Task: estimate the LC-ωPBE-D3(BJ)/SMD//B3LYP-D4 with no outer waters result for the aqueous conversion of [VO2(C4H6O6)(H2O)3]⁺ (distorted octahedral, singlet, ligand bound by 1 carboxyl O, protonated at alcohol O ×2 and carboxyl O ×2) to [VO(C4H5O6)(OH)(H2O)2]⁺ (trigonal bipyramidal, singlet, ligand bound by 1 alcohol O, protonated at alcohol O and carboxyl O ×2) (balanced by liquid water; ligand, in any protonation state: L-tartrate) (remark: not checked against measurements).
Answer: standard Gibbs energy change at 25 °C -4.7 kJ mol⁻¹

Q: What does PBE0-D3(BJ)/SMD//B3LYP-D4 with no outer waters give for the aqueous conversion of [WO2(C2H4O2)(OH)2(H2O)] (distorted octahedral, singlet, ligand bound by 1 carboxyl O, protonated at carboxyl O) to [WO2(C2H3O2)(OH)(H2O)2] (octahedral, singlet, ligand bound by 1 carboxyl O) (balanced by liquid water; ligand, in any protonation state: acetate) (remark: not checked against measurements)?
A: The standard Gibbs energy change at 25 °C is 5.4 kJ mol⁻¹.

Q: What does ωB97M-V/SMD//B3LYP-D4 with 12 explicit outer waters and a learned potential's vibrations give for the aqueous conversion of [Fe(C3H7NO2)(OH)(H2O)4]²⁺ (octahedral, sextet, ligand bound by 1 carboxyl O, protonated at amine N) to [Fe(C3H7NO2)(OH)(H2O)3]²⁺ (octahedral, sextet, ligand bound by 2 carboxyl O, protonated at amine N) (balanced by liquid water; ligand, in any protonation state: β-alaninate) (remark: not checked against measurements; unsure by about 10 kJ/mol)?
A: The standard Gibbs energy change at 25 °C is 17.0 kJ mol⁻¹.

Q: What does r2SCAN-D4/SMD//B3LYP-D4 with no outer waters give for the aqueous conversion of [VO(C6H7O7)(OH)(H2O)]⁺ (distorted octahedral, singlet, ligand bound by 1 alcohol O and 2 carboxyl O, protonated at carboxyl O ×3) to [VO(C6H6O7)(H2O)2]⁺ (octahedral, singlet, ligand bound by 1 alcohol O and 2 carboxyl O, protonated at carboxyl O ×2) (balanced by liquid water; ligand, in any protonation state: citrate) (remark: not checked against measurements)?
A: The standard Gibbs energy change at 25 °C is 5.6 kJ mol⁻¹.

Q: What does LC-ωPBE-D3(BJ)/SMD//B3LYP-D4 with no outer waters give for the aqueous conversion of [Hf(HPO4)(H2PO4)(OH)(H2O)3] (pentagonal bipyramidal, singlet, ligand bound by 3 phosphoryl O, protonated at phosphoryl O ×3) to [Hf(HPO4)(H2PO4)(OH)(H2O)4] (pentagonal bipyramidal, singlet, ligand bound by 2 phosphoryl O, protonated at phosphoryl O ×3) (balanced by liquid water; ligand, in any protonation state: phosphate) (remark: not checked against measurements)?
A: The standard Gibbs energy change at 25 °C is 29.9 kJ mol⁻¹.

Q: What does ωB97M-V/SMD//B3LYP-D4 with 12 explicit outer waters and a learned potential's vibrations give for the aqueous conversion of [SnF2(H2O)4]²⁺ (octahedral, singlet) to [SnF2(H2O)5]²⁺ (pentagonal bipyramidal, singlet) (water in the balanced reaction taken as liquid) (remark: not checked against measurements; unsure by about 10 kJ/mol)?
A: The standard Gibbs energy change at 25 °C is 53.0 kJ mol⁻¹.

Q: What does r2SCAN-D4/SMD//B3LYP-D4 with no outer waters give for the aqueous conversion of [MnF2(OH)(H2O)]⁻ (distorted tetrahedral, sextet) to [MnF2(OH)]⁻ (trigonal planar, sextet) (water in the balanced reaction taken as liquid) (remark: not checked against measurements)?
A: The standard Gibbs energy change at 25 °C is 16.7 kJ mol⁻¹.

Q: What does r2SCAN-D4/SMD//B3LYP-D4 with no outer waters give for the aqueous conversion of [Ti(C3H2O4)(OH)3(H2O)]⁻ (distorted octahedral, singlet, ligand bound by 2 carboxyl O) to [Ti(C3H2O4)(OH)3]⁻ (trigonal bipyramidal, singlet, ligand bound by 2 carboxyl O) (balanced by liquid water; ligand, in any protonation state: malonate) (remark: not checked against measurements)?
A: The standard Gibbs energy change at 25 °C is 2.2 kJ mol⁻¹.

Task: estimate the PBE0-D3(BJ)/SMD//B3LYP-D4 with no outer waters result for the aqueous conversion of [CaCl(H2O)6]⁺ (pentagonal bipyramidal, singlet) to [CaCl(H2O)5]⁺ (octahedral, singlet) (water in the balanced reaction taken as liquid) (remark: not checked against measurements).
Answer: standard Gibbs energy change at 25 °C -7.9 kJ mol⁻¹

Q: What does LC-ωPBE-D3(BJ)/SMD//B3LYP-D4 with no outer waters give for the aqueous conversion of [Cu(CH4N2O)(H2O)2]⁺ (distorted T-shaped, singlet, ligand bound by 1 carbonyl O) to [Cu(CH4N2O)(H2O)]⁺ (linear, singlet, ligand bound by 1 carbonyl O) (balanced by liquid water; ligand, in any protonation state: urea) (remark: not checked against measurements)?
A: The standard Gibbs energy change at 25 °C is -8.0 kJ mol⁻¹.

Task: estimate the PBE0-D3(BJ)/SMD//B3LYP-D4 with no outer waters result for the aqueous conversion of [Cu(C2H3N3)(H2O)2]⁺ (T-shaped, singlet, ligand bound by 1 ring N, protonated at ring N) to [Cu(C2H3N3)(H2O)]⁺ (linear, singlet, ligand bound by 1 ring N, protonated at ring N) (balanced by liquid water; ligand, in any protonation state: 1,2,3-triazole) (remark: not checked against measurements).
Answer: standard Gibbs energy change at 25 °C -2.5 kJ mol⁻¹

Q: What does ωB97M-V/SMD//B3LYP-D4 with no outer waters give for the aqueous conversion of [Zn(CH3S)(H2O)4]⁺ (distorted trigonal bipyramidal, singlet, ligand bound by 1 thiol S) to [Zn(CH3S)(H2O)5]⁺ (octahedral, singlet, ligand bound by 1 thiol S) (balanced by liquid water; ligand, in any protonation state: methanethiolate) (remark: not checked against measurements)?
A: The standard Gibbs energy change at 25 °C is 7.1 kJ mol⁻¹.

Q: What does ωB97M-V/SMD//B3LYP-D4 with 12 explicit outer waters and a learned potential's vibrations give for the [SnF(OH)4(H2O)]⁻(aq) → [SnF(OH)4]⁻(aq) step (octahedral → TBP, both in the singlet state) (water in the balanced reaction taken as liquid) (remark: not checked against measurements; unsure by about 10 kJ/mol)?
A: The standard Gibbs energy change at 25 °C is 32.0 kJ mol⁻¹.

Task: estimate the ωB97M-V/SMD//B3LYP-D4 with no outer waters result for the aqueous conversion of [Y(HO2)2(OH)(H2O)3] (distorted dodecahedral, singlet, ligand bound by 2 O and 2 OH, protonated at coordinated O ×2) to [Y(HO2)2(OH)(H2O)5] (capped square antiprismatic, singlet, ligand bound by 2 O and 1 OH, protonated at O and coordinated O) (balanced by liquid water; ligand, in any protonation state: peroxide) (remark: not checked against measurements).
Answer: standard Gibbs energy change at 25 °C 24.8 kJ mol⁻¹

Q: What does LC-ωPBE-D3(BJ)/SMD//B3LYP-D4 with no outer waters give for the aqueous conversion of [Si(C2O4)(OH)4]²⁻ (octahedral, singlet, ligand bound by 2 carboxyl O) to [SiO(C2O4)(OH)2]²⁻ (tetrahedral, singlet, ligand bound by 1 carboxyl O) (balanced by liquid water; ligand, in any protonation state: oxalate) (remark: not checked against measurements)?
A: The standard Gibbs energy change at 25 °C is 11.4 kJ mol⁻¹.

Q: What does ωB97M-V/SMD//B3LYP-D4 with 12 explicit outer waters and a learned potential's vibrations give for the aqueous conversion of [TiO(C2H4NO2)(OH)3(H2O)]²⁻ (octahedral, singlet, ligand bound by 1 amine N) to [TiO(C2H4NO2)(OH)3]²⁻ (trigonal bipyramidal, singlet, ligand bound by 1 amine N) (balanced by liquid water; ligand, in any protonation state: glycinate) (remark: not checked against measurements; unsure by about 10 kJ/mol)?
A: The standard Gibbs energy change at 25 °C is 22.0 kJ mol⁻¹.